DFT results

At the DFT (r2SCAN) level, NaAg2LuF8 (I422) shows a principal component of the electric field gradient at the sodium site of 0.52 ×10²¹ V/m², a η_Q(Na) of 0.00, a magnitude of the Na quadrupole coupling constant of 1.31 MHz, a position of the highest-frequency peak in the sodium NQR spectrum of 0.657 MHz, a principal component of the electric field gradient at the silver site of -12.4 ×10²¹ V/m² and a η_Q(Ag) of 0.01.
According to DFT (r2SCAN), PbZnTi2O6 (C2/c) has a VB1–VB2 splitting of 0.24 eV.
At the DFT (r2SCAN) level, ScZr2Ge2 (P4/mbm) shows a Fermi-level density of states of 0.54 per eV per atom.
According to r2SCAN+rVV10, C11H10N2O5 (P-1) has a hole mass 7° off the a-axis of 22 m0.
At the DFT (r2SCAN) level, La2Ni2Si (Immm) (remark: metallic, and in good metals electrons carry most of the heat) shows a bulk/shear modulus ratio of 3.30, a longitudinal acoustic velocity of 3.76 km/s, a transverse wave speed c_T of 1.75 km/s, a mean sound speed of 1.97 km/s, a characteristic Debye temperature Θ of 216 K and a κ_L,min of 0.55 W m-1 K-1.
At the r2SCAN with spin–orbit coupling level, C16H10F4O2S2 (C2/c) shows an E_g (r2SCAN+SOC) of 2.81 eV.
At the DFT (r2SCAN) level, Co5PtS8 (F-43m) shows an interband contribution to ε_2 at 3 eV of 10 and an interband contribution to ε_2 at 5 eV of 4.3.
According to DFT (r2SCAN), Sr6PtAu2 (Pnnm) has a Sr 4d PDOS at E_F (states/eV/Sr atom) of 0.33, a Pt 5d PDOS at E_F (states/eV/Pt atom) of 0.031 and an Au 5d PDOS at E_F (states/eV/Au atom) of 0.010.
At the DFT (r2SCAN) level, Zr2MoB6 (P6/mmm) shows a site-resolved magnetic moment (Mo) of 0.44 Bohr magnetons.
At the hybrid DFT (HSE06) level, Sr2InIrO6 double perovskite shows a computed direct gap E_g^dir of 1.51 eV.
At the DFT (r2SCAN) level, full-Heusler Ru2HfSn shows a small-sphere absorption in water over the 400–700 nm range of 7.4 μm²/μm³ and a small-sphere absorption in water over the 700–1350 nm range of 1.8 μm²/μm³.
According to r2SCAN+rVV10, LaAg2SnSe4 (P2/m) has an occupied Sn 5s band centre relative to E_F of -6.35 eV, a Sn 5p electron count per atom (filled states) of 1.8, a Se 4p electron count per atom (filled states) of 4.7 and an occupied Se 4p band centre relative to E_F of -2.82 eV.
At the DFT (r2SCAN) level, SrEuO(BO3) (Pnma) shows an O 2p electron count per atom (filled states) of 5.0 and a centroid of the occupied O 2p PDOS (E_VBM = 0) of -2.89 eV.
At the DFT (r2SCAN) level, Ba2Zn4InGe3 (P-4m2) shows an interband contribution to ε_2 at 0.5 eV of 36, an interband contribution to ε_2 at 0.75 eV of 25, an interband contribution to ε_2 at 1 eV of 19, an interband contribution to ε_2 at 1.25 eV of 14, an interband contribution to ε_2 at 1.5 eV of 15 and an interband contribution to ε_2 at 2 eV of 19.
At the DFT (r2SCAN) level, YbMg2 (P63/mmc) shows a real dielectric function ε_1(633 nm) of -15 and an Im(ε) at 633 nm of 6.2.
At the DFT (r2SCAN) level, TaMnRuIr (F-43m) shows a Drude plasma frequency of 3.03 eV, an RMS Fermi velocity of 6.61 ×10⁵ m/s, an electrical resistivity times electron MFP of 37.1 ×10⁻¹⁶ Ω m² and a spin polarisation of the current of 7 %.
At the DFT (r2SCAN) level, CrMnRuGe (F-43m) shows a Cr 3d electron count per atom (filled states) of 5.1, an occupied Cr 3d band centre relative to E_F of -2.44 eV, a Mn 3d electron count per atom (filled states) of 5.6, an occupied Mn 3d band centre relative to E_F of -2.88 eV, a Ru 4d electron count per atom (filled states) of 7.6 and an occupied Ru 4d band centre relative to E_F of -2.71 eV.
According to hybrid DFT (HSE06), NaBi2Sb3O11 (Pn-3) has a computed direct gap E_g^dir of 4.29 eV, a computed E_g^SOC of 4.14 eV and a computed minimum direct band gap with spin-orbit coupling of 4.14 eV.
At the r2SCAN with spin–orbit coupling level, KLi2AgI4 (I-42m) shows an E_g (r2SCAN+SOC) of 3.58 eV.
According to r2SCAN+rVV10, Ba2AgTe (Cmcm) has a Fermi-level density of states of 0.72 per eV per atom.
According to DFT (r2SCAN), Ba2MgRuO6 (Fm-3m) has a Curie transition temperature of 101 K, a T_MF of 154 K, a θ_CW of 154 K and a spin wave (SW) bandwidth W_SW of 69 meV.
According to DFT (r2SCAN), Y2Ni3RuAs4 (P-4m2) has a ⟨q_Bader⟩(Y) of 1.76 e, a ⟨q_Bader⟩(Ni) of -0.20 e, a ⟨q_Bader⟩(Ru) of -0.47 e and a ⟨q_Bader⟩(As) of -0.61 e.
According to DFT (r2SCAN), Cu3AuAl2 (C2/m) has a ρλ figure of merit along the worst transport axis of 15.1 ×10⁻¹⁶ Ω m².
At the DFT (r2SCAN) level, Sc4Zr2C3S3 (C2/c) shows an average QTAIM atomic volume of Sc of 9.9 Å3, an average QTAIM atomic volume of Zr of 12.5 Å3, an average QTAIM atomic volume of C of 17.2 Å3 and an average QTAIM atomic volume of S of 22.8 Å3.